Calculated properties

According to r2SCAN+U+rVV10, KMnRuBr$_{6}$ (P312, #149) has an E$_{f}$ of -1.00 eV/atom.
At the r2SCAN meta-GGA level, Hg$_{9}$Te$_{8}$ (P3m1, #156) shows an E$_{f}$ of -0.14 eV/atom.
According to r2SCAN meta-GGA, VMo9 (P4/m) has an E$_{f}$ of -0.05 eV/atom.
At the r2SCAN meta-GGA level, Mg$_{2}$ReH$_{6}$ (Fm$\bar{3}$m, #225) shows an E$_{f}$ of -0.16 eV/atom.